Q: What does LDA give for platinum palladium nickel silicide (PtPdNi₂Si₂) (P4mm, no. 99) (+1.6% uniaxial strain along [001])?
A: The DOS within ~0.2 eV of E_F is 0.164 states/eV per atom, the strain energy is 2.629 meV atom⁻¹ and the longitudinal stress in uniaxial tension (+) or compression (−) is 4.285 GPa.

Task: estimate the LDA (VWN) result for Ti2Nb2Ru (R-3m).
Answer: DOS within ~0.2 eV of E_F 1.199 states/eV per atom

Q: What does r2SCAN give for rhodium silver antimonide (Rh₃Ag₂Sb) (P3̄m1, no. 164)?
A: The DOS within ~0.2 eV of E_F is 0.816 states/eV per atom.

Q: What does MS1 give for NbMo2CrO6 (R3) (on the lattice of VMo2CrO6) (remark: doubtful: the run may have ended in a false, metastable or unconverged electronic or spin state)?
A: The DOS within ~0.2 eV of E_F is 0.371 states/eV per atom and the maximum site-projected spin moment is 0.002 μB.

Task: estimate the HSE03 result for L21 FeCo₂Ga (+1.6% biaxial strain in the (001) plane).
Answer: DOS within ~0.2 eV of E_F 0.689 states/eV per atom, spin polarization near the Fermi level -63.36 %, maximum site-projected spin moment 3.253 μB, strain energy 0.657 meV atom⁻¹ and mean in-plane stress σ_∥ (positive = tensile) 2.385 GPa

Q: What does HSEsol give for C54-TiSi₂ (-2.4% uniaxial strain along [100])?
A: The DOS within ~0.2 eV of E_F is 0.287 states/eV per atom, the strain energy is 8.354 meV atom⁻¹ and the longitudinal stress in uniaxial tension (+) or compression (−) is -8.571 GPa.

Q: What does PBEsol give for NbCr2 (Fd-3m) (on the lattice of VCr2)?
A: The DOS within ~0.2 eV of E_F is 1.129 states/eV per atom and the maximum site-projected spin moment is 0.000 μB.

Q: What does r²SCAN+rVV10 give for intermetallic Au₂AgGa (P4/mmm, no. 123) (on the lattice of Pd2AgGa)?
A: The DOS within ~0.2 eV of E_F is 0.246 states/eV per atom, the Fermi velocity averaged over the Fermi surface is 11.18 10⁵ m/s, the Drude plasma energy ħω_p averaged over directions is 8.887 eV, the ab-plane unscreened plasma frequency is 9.039 eV, the unscreened plasma frequency along c is 8.574 eV and the direction-averaged ρλ is 8.641 10⁻¹⁶ Ω m².